First-principles data

According to LDA, Y3ScGe4 (No. 8) (remark: doubtful: it includes the strain energy of another functional's geometry) has an energy of mixing from ScGe and YGe in the Cmcm structure of 22.12 meV/atom.

At the LDA level, YSc3Ge4 (No. 8) (remark: doubtful: it includes the strain energy of another functional's geometry) shows an energy of mixing from ScGe and YGe in the Cmcm structure of 25.04 meV/atom.